DFT results

Compound, Space group, Case, Functional, Remark, Result
CuGa₃As₂Se₂, P-4m2, "point defect Co_Cu, 1 in 4", r2SCAN, "doubtful: the moment doesn't fit the electron count, so bands are partly filled on this k-mesh", net spin magnetic moment per cell 2.358 Bohr magnetons; largest atomic spin magnetic moment 2.052 Bohr magnetons
VBr₂I, Cmcm, "point defect S_Br, 1 in 16", r²SCAN+D3(BJ), "doubtful: the cells may be in different spin or electronic states, so their differences needn't come from the stated change", lattice parameter along the a axis 11.29 angstrom; b lattice parameter 6.918 angstrom; unit-cell parameter c 6.257 angstrom; volumetric strain based on volume per atom -0.572 %
Mg2NdSi2, P4/mmm, -, PBEsol, -, density of states N(E) averaged over approximately EF ± 0.4 eV 1.421 states/eV per atom; DOS spin polarization near EF 77.51 %; largest atomic spin magnetic moment 3.281 Bohr magnetons
cubic PdSe₂, -, "point defect Y_Pd, 1 in 8", LDA, -, density of states N(E) averaged over approximately EF ± 0.4 eV 0.568 states/eV per atom